Simulation summary

AgAl5 [P63/mmc] was studied in r²SCAN, where its mean ε2 of the transitions between bands from 800 to 2500 nm equals 114.0, its mean absorption of a small sphere in water from 700 to 1350 nm equals 1.1 μm² per μm³ and its mean absorption of a small sphere in water from 400 to 700 nm equals 3.9 μm² per μm³.

Hf5 Te4 [No. 87] was studied in r²SCAN, where its mean ε2 of the transitions between bands from 800 to 2500 nm equals 31.2, its mean absorption of a small sphere in water from 700 to 1350 nm equals 6.8 μm² per μm³ and its mean absorption of a small sphere in water from 400 to 700 nm equals 19.0 μm² per μm³.

TaV5C4 [C2/m] was studied in r²SCAN, where its mean ε2 of the transitions between bands from 800 to 2500 nm equals 41.5, its mean absorption of a small sphere in water from 700 to 1350 nm equals 4.6 μm² per μm³ and its mean absorption of a small sphere in water from 400 to 700 nm equals 13.3 μm² per μm³.

Within r²SCAN, N14 Nb1 Ta5 Ti6 [No. 1] is found to have a mean ε2 of the transitions between bands from 800 to 2500 nm of 54.3, a mean absorption of a small sphere in water from 700 to 1350 nm of 3.0 μm² per μm³ and a mean absorption of a small sphere in water from 400 to 700 nm of 32.2 μm² per μm³.